Boltzmann equation in PET-MAD, on a structure that the potential relaxed and DFT didn't run on cubic LaH2, temperature: 300 finished: mean width of the phonons, as a share of their frequency, at 300 K by the Boltzmann equation in a learned potential = 3.60 %, share of the lattice thermal conductivity that is tunnelling between modes at 300 K by the Boltzmann equation in a learned potential = 1.00 %, share of the heat-carrying phonons' scattering that is by four-phonon collisions at 300 K by the Boltzmann equation in a learned potential = 9.0 %, free path beyond which half of the heat is carried at 300 K by the Boltzmann equation in a learned potential = 75.1 nm